GGA-PBEsol run on In6MgNiSr2 [P-3m1, No. 164] finished: lowest optical phonon at the zone centre (negative if imaginary) = 41.72 cm⁻¹